Computed values

r2SCAN+rVV10 gives La6Bi2TeSe3 [C2/m, No. 12] a field gradient Vzz (Bi) of -1.38 ×10²¹ V/m², a field gradient's asymmetry (Bi) of 0.36, a quadrupole coupling size (Bi) of 14.1 MHz, a highest NQR line (Bi) of 2.32 MHz, a field gradient Vzz (Te) of 2.82 ×10²¹ V/m² and a field gradient's asymmetry (Te) of 0.93. DFT (r2SCAN) gives YRuP [Pnma, No. 62] a mean Bader charge (Y) of 1.64 e, a mean Bader charge (Ru) of -0.61 e and a mean Bader charge (P) of -1.03 e. DFT (r2SCAN) predicts that CrRhZnGa [F-43m, No. 216] has an electrons per atom (filled shells, Ga 4s) of 1.2, a band centre from the Fermi level (filled shells, Ga 4s) of -7.35 eV, an electrons per atom (filled shells, Ga 4p) of 2.6 and a band centre from the Fermi level (filled shells, Ga 4p) of -3.62 eV. r2SCAN+U predicts that Yb2PdWO6 [C2/m, No. 12] has a mean Bader basin volume (Yb) of 13.6 Å³, a mean Bader basin volume (Pd) of 18.4 Å³, a mean Bader basin volume (W) of 8.5 Å³ and a mean Bader basin volume (O) of 12.7 Å³. r2SCAN+U predicts that Na2MnP5O15 [P21/m, No. 11] has a mean Bader charge (Na) of 0.91 e, a mean Bader charge (Mn) of 1.97 e, a mean Bader charge (P) of 3.88 e and a mean Bader charge (O) of -1.55 e. DFT (r2SCAN) gives Ag3RuCl2F6 [C2/m, No. 12] an energy above hull of 0.0 meV/atom, a cohesive energy of 3.35 eV/atom and a density of 4.91 g/cm³. DFT (r2SCAN) predicts that CaNi3ZnC [P6/mmm, No. 191] has a mean Bader charge (Ca) of 1.34 e, a mean Bader charge (Ni) of -0.08 e, a mean Bader charge (Zn) of -0.10 e and a mean Bader charge (C) of -1.01 e. r2SCAN+rVV10 gives MnInGaS4 [R3m] a log moment slope with log volume of 0.10 and a hydrostatic bulk modulus of 48.0 GPa. r2SCAN+U gives CsMo(SO4)2 [P-3, No. 147] a net moment of 0.2 μB per atom. r2SCAN+rVV10 predicts that CaBiIn2Te4 [P2/m, No. 10] has an energy of formation of -0.7 eV per atom. DFT (r2SCAN) gives CoPd2Sn4 [R-3m] a plasma frequency of 3.82 eV, a rms Fermi velocity of 5.18 ×10⁵ m/s, a resistivity times mean free path of 19.0 ×10⁻¹⁶ Ω m², a lowest plasma frequency of 2.27 eV, a highest plasma frequency of 4.39 eV and a resistivity times mean free path along best axis of 14.7 ×10⁻¹⁶ Ω m². DFT (r2SCAN) predicts that Y3Mg3IrCuAl [P-6, No. 174] has a colour CIELAB (L*) of 82, a colour CIELAB (a*) of 0.00, a colour CIELAB (b*) of 4 and a colour CIELAB (C*) of 4.